Computed values

Cu₂CdSiTe₂S₂ [Fmm2]
functional: r2SCAN + SOC
valence-band spin splitting: 5 meV
valence-band spin-splitting strength αv: 0.15 eV Å
conduction-band spin splitting Δc: 16 meV
linear spin-splitting coefficient of the conduction band: 0.51 eV Å

La2MgCu [P4/mmm]
functional: r2SCAN
Re εr at 633 nm wavelength: -6.9
ε″(633 nm): 18

francium lithium chromium chloride Fr₂LiCrCl₆ [P-3m1]
functional: r2SCAN+U+rVV10
Cl quadrupolar coupling constant CQ (absolute value): 22.3 MHz
frequency of the uppermost Cl NQR line: 11.2 MHz

intermetallic RuAl₁₂ [Im-3]
functional: r2SCAN
n(Ru 4d) per atom summed over filled states: 7.6
occupied Ru 4d band centre relative to EF: -3.33 eV
n(Al 3p) per atom summed over filled states: 2.1
occupied Al 3p band centre relative to EF: -4.38 eV

Gd5Co2O12 [P1]
functional: r2SCAN+U
average volume per atom: 12.9 A^3/atom

CaYIn2 [P4/mmm]
functional: r2SCAN
mean atoms-in-molecules (AIM) basin volume for Ca: 15.3 Å3
mean atoms-in-molecules (AIM) basin volume for Y: 18.7 Å3
mean atoms-in-molecules (AIM) basin volume for In: 37.6 Å3

strontium erbium oxide SrEr₂O₄ [Pnma]
functional: r2SCAN
average electron effective mass: 0.74 m0

K₂Cu(CO₃)₂ [Fdd2]
functional: r2SCAN+U
shortest C–O bond length: 1.26 Å
shortest Cu–O bond length: 1.94 Å
shortest K–O bond length: 2.68 Å